PBEsol run on W4MoN5 in No. 187, biaxial ε_∥ = +1.6%, (0001) plane finished: a = 2.892 Å, cell length c = 14.18 Å, density ρ = 14.57 g/cm³, mean NN distance = 2.181 Å, shortest W nearest-neighbour distance = 2.157 Å, first-shell W bond distance (max.) = 2.194 Å
r2SCAN run on Sc2InAlO6 in R3 (remark: without LO-TO splitting) finished: maximum zone-center phonon frequency (no LO-TO splitting) = 662 1/cm